According to DFT (r2SCAN), Ge2 Ir7 La3 (space group R-3m, rhombohedral) has an unscreened Drude ħω_p of 2.51 eV, a minimum unscreened plasma energy over polarizations of 2.36 eV, a lowest plasmon energy of 12.51 eV, a −ε′/ε″ (633 nm) of 0.11, a solar absorptance of an opaque sample of 38 % and a daylight transmittance of a 10 nm film of 17 %.
According to DFT (r2SCAN), Mg8Bi (space group I4/mmm) has a number of electrons in occupied 6s states per Bi atom of 2.0, a normalized first moment of the occupied Bi 6s projected density of states about EF of -11.55 eV, a number of electrons in occupied 6p states per Bi atom of 4.6 and a normalized first moment of the occupied Bi 6p projected density of states about EF of -3.34 eV.
At the DFT (r2SCAN) level, Ta2Nb3Fe (space group Cmmm) shows a d ln M/d ln V of 3.45 and a bulk modulus −V(∂P/∂V) of 174 GPa.
According to DFT (r2SCAN), Cu1 H5 Mg1 Na2 (space group Cmc2₁, orthorhombic) has a dNN(Cu–H) of 1.59 Å, a dNN(Mg–H) of 1.88 Å and a dNN(Na–H) of 2.32 Å.
At the r2SCAN+rVV10 level, PtTe2Se2 (space group C2/m) shows a reflectance (λ = 450 nm) of 42 %, a reflectance (λ = 550 nm) of 47 %, a reflectance (λ = 633 nm) of 48 % and a reflectance (λ = 650 nm) of 48 %.
At the r2SCAN+rVV10 level, Tl2Bi8S13 (space group C2/m) shows a principal component of the electric field gradient at the thallium site of -6.48 ×10²¹ V/m² and an EFG asymmetry parameter η at the Tl site of 0.72.
At the DFT (r2SCAN) level, ZnPdO3 (space group R-3) shows a mh (∥ ab) of 1.8 m_0 and an effective hole mass along the crystallographic c axis of 2.7 m_0.
According to DFT (r2SCAN), Pd20 Sb7 (space group R-3, rhombohedral) has an elastic constant C11 of 200 GPa, an elastic constant C12 of 144 GPa, an elastic constant C13 of 119 GPa, an elastic constant C33 of 212 GPa, an elastic constant C44 of 25.7 GPa and an elastic constant C14 of 1.3 GPa.